First-principles data

Ti₂ScN [R-3m] by PBEsol → electronic density of states near the Fermi level (within about 0.2 eV) 1.133 states/eV per atom, average vF 1.792 10⁵ m/s, G_VRH 58.98 GPa, Young's modulus (Voigt–Reuss–Hill average) 152.5 GPa, elastic tensor component C11 273.0 GPa, elastic tensor component C12 60.80 GPa
LaCoInGaBi [P-1], P-1 order by r²SCAN → electronic density of states near the Fermi level (within about 0.4 eV) 0.512 states/eV per atom, energy relative to the ordered Pmmm structure 74.17 meV per atom
CoPd₄In₅ [P4/mmm] by PBEsol+DMFT → maximum PM-phase persistent d-shell moment 0.431 Bohr magnetons, instantaneous d-shell moment (maximum over sites) 1.375 Bohr magnetons, quasiparticle mass enhancement 1/Z 1.415
Sc₂Co₃Si [P6₃/mmc] by PET-OMat-S (machine-learned potential) → bulk elastic modulus 148 GPa